| Crystal | Symmetry | Case | Functional | Substitution energy [eV] |
|---|---|---|---|---|
| rhombohedral Ti2Pt2GeSi | R3m | P-on-Si substitution (P_Si), sublattice concentration 1/4 | DFT (PBEsol) | 0.9 |